Computed values

[r2SCAN on HSE06 geometries] alpha-quartz SiO2 (P3221), Y on Si's site, charge +1, spin 1, about C1 symmetry, nucleus: O with 1 Si at 1.59 Å and 1 Y at 2.06 Å, 2.59 Å from the atom with the most spin (remark: a lower, rearranged state exists; in a test radical the isotropic part was over 25% off the all-electron value): ¹⁷O isotropic hyperfine coupling constant = -23.0 MHz, electron–nuclear dipolar coupling constant T for ¹⁷O (A∥ = A_iso + 2T) = -5.81 MHz